Simulation summary

- NbPt₂S₃Te₃ in No. 8: PBEsol+DMFT largest long-lived d-shell local moment in the paramagnetic state 0.223 μ_B, largest equal-time local magnetic moment of any d shell 1.731 μ_B, mass enhancement m*/m 1.071
- YFeF6 in C2/m, (100) surface, 7.9 Å film: PBEsol+DMFT largest long-lived d-shell local moment in the paramagnetic state 4.837 μ_B, largest equal-time local magnetic moment of any d shell 4.852 μ_B
- Cs₄CdFeF₈ in No. 65: PBEsol+DMFT largest long-lived d-shell local moment in the paramagnetic state 3.920 μ_B, largest equal-time local magnetic moment of any d shell 3.930 μ_B
- tau-MnAl: PBEsol+DMFT largest long-lived d-shell local moment in the paramagnetic state 2.505 μ_B, largest equal-time local magnetic moment of any d shell 2.925 μ_B